{"compound": "trigonal ordered Sr₀.₅Ca₀.₅CuP", "space_group": "P-3m1, no. 164", "system": "neutral Ca-on-Cu antisite, 24-atom cell, chemical potentials of the pure elements", "method": "r2SCAN-L", "remark": "doubtful: it includes the strain energy of another functional's geometry", "formation energy [eV]": 1.74}
{"compound": "post-titanite CaGe₂O₅", "method": "PBEsol", "formation energy [eV/atom]": -2.22}
{"compound": "monoclinic Ni₃Cu", "space_group": "C2/m, no. 12", "system": "Fe on the Ni site (next to 4 Cu and 8 Ni), 1 of 27 replaced", "method": "PET-OMat-S (machine-learned potential)", "substitution energy [eV]": -0.22}
{"compound": "rhombohedral RhPt₃Sb₈", "space_group": "R-3, no. 148", "system": "neutral Pt monovacancy, supercell of 24 atoms", "method": "WC", "density of states within about 0.4 eV of the Fermi level [states/eV per atom]": 0.446}
{"compound": "Nb3Ni5Sb5", "space_group": "P1", "system": "Ti substituting for Nb (site 1 of 2), 1 in 6", "method": "LDA", "theoretical widest gap near the Fermi level [eV]": 0.429, "theoretical gap between filled and empty levels [eV]": 0.000}
{"compound": "BaPdO3", "space_group": "C2/m", "method": "HSE06", "remark": "doubtful", "hole mass (harmonic mean over directions) [m_e]": 2.436}
{"compound": "cubic V₂MnNi₃Ga₂", "space_group": "Pn-3m, no. 224", "method": "SevenNet-0 (machine-learned potential)", "bulk modulus [GPa]": 165}
{"compound": "cubic NiCuAl₂", "space_group": "Fm-3m, no. 225", "method": "PBEsol", "volume [Å³/atom]": 12.2}
{"compound": "tetragonal Sr₃SiO₅ (strontium oxyorthosilicate)", "space_group": "P4/ncc, no. 130", "method": "DD-RSH-CAM", "theoretical widest gap near the Fermi level [eV]": 7.314, "theoretical gap between filled and empty levels [eV]": 7.314}
{"compound": "NbMo3S3Se5", "space_group": "Cm", "system": "neutral Se vacancy (site 5 of 5), 24-atom cell", "method": "LDA", "density of states within about 0.4 eV of the Fermi level [states/eV per atom]": 0.435}
{"compound": "trigonal NiAuIn₂(11-20) surface", "space_group": "P-3m1, no. 164", "system": "4.2 Å slab", "method": "AM05", "remark": "doubtful: it includes the strain energy of another functional's geometry", "surface energy [J/m2]": 1.09}
{"compound": "Mg11YCu", "space_group": "C2/m", "system": "neutral Y-on-Cu antisite, 52-atom cell", "method": "MS-PBEl", "density of states within about 0.4 eV of the Fermi level [states/eV per atom]": 0.469}